PBE+U predicts that SrCaFe4O8 in Imm2 has a unit cell dimension a of 8.114 Å, a lattice parameter b of 9.402 Å and a lattice parameter c of 5.258 Å. rSCAN predicts that Hf₂ZrTiN₄ in Cm, No. 8 has an electronic DOS in a window of about ±0.2 eV centered on the Fermi energy of 0.347 states/eV per atom. GGA-PBE predicts that TaNbP₂ in Pmm2, No. 25 has an electronic DOS in a window of about ±0.2 eV centered on the Fermi energy of 0.178 states/eV per atom. PET-OMat-S (machine-learned potential) gives perovskite potassium trifluorozincate a polycrystalline P-wave velocity of 5.470 km s⁻¹, a transverse sound velocity v_t of the polycrystalline aggregate of 2.919 km s⁻¹ and an elastic-constant Debye temperature T_D of 401.9 K. In the lab, KZnF3 (Pm-3m) shows a longitudinal speed of sound of 5.733 km/s (perovskite, 295 K, Hill average of measured single-crystal constants, ultrasonic pulse), a transverse speed of sound of 3.121 km/s (cubic perovskite, 295 K, isotropic Hill average of measured single-crystal elastic constants, ultrasonic pulse) and a Debye temperature of 437.3 K (cubic perovskite, 295 K, from elastic constants, from Hill-average sound velocities, ultrasonic pulse). GGA-PBEsol predicts that a two-dimensional (2D) nanosheet of Sb₂SeTe₂ (uniaxial Δa/a_0 = -0.75%, with a the shortest lattice vector) (remark: doubtful) has an IP of 4.90 eV. LAK predicts that TlCuAl₂O₄ in P-6m2, No. 187 has a net spin moment of 0.03 Bohr magnetons per atom. GGA-PBE gives Sb₂GaN₃ in P3m1, No. 156 (remark: doubtful) an electronic DOS in a window of about ±0.4 eV centered on the Fermi energy of 0.310 states/eV per atom. HSE03 predicts that Ba₂LaNbO₆ in C2/m, No. 12 (biaxially strained by -1.6% in the (010) plane) has a calculated bandgap of 4.34 eV.